DFT-LDA run on PtSSe/SnS2 van der Waals bilayer sliding from AbC AbC to AbC BcA stacking, upper PtSSe layer with Se facing SnS2, S facing vacuum and Pt in between, atomic planes listed from the bottom, A/B/C for anions, layers strained to share one in-plane unit cell (remark: not checked against measurements) finished: cell parameter a = 3.607 Å, electrostatic potential step change (top − bottom, in vacuum) = 99.9 mV, magnitude of ΔP_2D/2 on switching (out-of-plane dipole per unit area) = 0.442 pC/m, interlayer slip barrier from AbC BcA stacking = 29.21 meV per unit cell, sliding barrier per area (out of AbC BcA stacking) = 2.592 meV/Å², interlayer sliding barrier out of the AbC AbC stacking = 23.36 meV per unit cell
optB86b-vdW run on bilayer of BiTeI (Te-Bi-I from the bottom) on BiTeI (I-Bi-Te from the bottom) sliding from AcB CaB to AcB AbC stacking, stacking notation starts at the bottom, capitals mark anions (remark: not checked against measurements) finished: lattice constant set equal to that of the freestanding monolayer = 4.341 Å, electrostatic potential step change (top − bottom, in vacuum) = 99.8 mV, magnitude of ΔP_2D/2 on switching (out-of-plane dipole per unit area) = 0.442 pC/m, monolayer 2D elastic constant C11 = 28.8 N/m, monolayer 2D elastic constant C12 = 8.2 N/m